Within rev-vdW-DF2, an ordered monolayer of the thiol C18H38S (R-SH → RS* + ½ H2, R = octadecyl) on bare Cu(111) surface (coverage 3.64 molecules nm⁻², 1 per surface cell) (remark: not checked against measurements) is found to have a work function Φ of the uncoated substrate of 5.07 eV.
An ordered monolayer of the thiol C11H24OS (R-SH → RS* + ½ H2, R = 11-hydroxyundecyl) on bare Ru(0001) surface (coverage 4.54 molecules nm⁻², 2 per surface cell) was studied in optB88-vdW on rev-vdW-DF2 geometries (remark: not checked against measurements; noisy by about 0.05 eV), where its work function Φ of the uncoated substrate equals 5.32 eV.
An ordered monolayer of the carboxylic acid C19H38O2 (R-COOH → RCOO* + ½ H2, R = octadecyl) on bare Ir(111) surface (coverage 4.49 molecules nm⁻², 2 per surface cell) was studied in optB88-vdW on rev-vdW-DF2 geometries (remark: not checked against measurements; noisy by about 0.05 eV), where its work function Φ of the uncoated substrate equals 5.77 eV.
Within BEEF-vdW on rev-vdW-DF2 geometries, an ordered monolayer of the thiol C18H38S (R-SH → RS* + ½ H2, R = octadecyl) on bare Ag(111) surface (coverage 4.63 molecules nm⁻², 1 per surface cell) (remark: not checked against measurements) is found to have a work function Φ of the uncoated substrate of 4.65 eV.
Within optB88-vdW on rev-vdW-DF2 geometries, an ordered monolayer of the phosphonic acid C12H27O3P (R-PO(OH)2 → RPO3* + H2, R = dodecyl) on bare Ta(110) (4.35 molecules per nm², 1 per cell) (remark: not checked against measurements; noisy by about 0.05 eV) is found to have a work function Φ of the uncoated substrate of 4.99 eV.
Within optB88-vdW on rev-vdW-DF2 geometries, an ordered monolayer of the alkyne C12H5F17 (R-C≡CH → RCC* + ½ H2, R = 1H,1H,2H,2H-perfluorodecyl) on bare Mo(110) surface (coverage 2.38 molecules nm⁻², 1 per surface cell) (remark: not checked against measurements; noisy by about 0.05 eV) is found to have a work function Φ of the uncoated substrate of 4.85 eV.
Within optB88-vdW on rev-vdW-DF2 geometries, an ordered monolayer of the thiol C6H5F9S (R-SH → RS* + ½ H2, R = 1H,1H,2H,2H-perfluorohexyl) on bare W(110) surface (coverage 2.83 molecules nm⁻², 1 per surface cell) (remark: not checked against measurements; noisy by about 0.05 eV) is found to have a work function Φ of the uncoated substrate of 5.08 eV.
An ordered monolayer of the thiol C10H5F17S (R-SH → RS* + ½ H2, R = 1H,1H,2H,2H-perfluorodecyl) on bare Au(111) surface (coverage 2.29 molecules nm⁻², 1 per surface cell) was studied in BEEF-vdW on rev-vdW-DF2 geometries (remark: not checked against measurements; without the herringbone reconstruction), where its work function Φ of the uncoated substrate equals 5.38 eV.
Within optB88-vdW on rev-vdW-DF2 geometries, an ordered monolayer of the sulfonic acid C4H10O3S (R-SO3H → RSO3* + ½ H2, R = butyl) on bare Co(0001) surface (coverage 3.17 molecules nm⁻², 1 per surface cell) (remark: not checked against measurements; noisy by about 0.05 eV) is found to have a work function Φ of the uncoated substrate of 5.23 eV.
Within optB88-vdW on rev-vdW-DF2 geometries, an ordered monolayer of the phosphonic acid C12H11O3P (R-PO(OH)2 → RPO3H* + ½ H2, R = biphenyl-4-yl) on pristine TiN(100) (coverage 4.48 molecules nm⁻², 2 per surface cell) (remark: not checked against measurements; noisy by about 0.05 eV) is found to have a work function Φ of the uncoated substrate of 3.18 eV.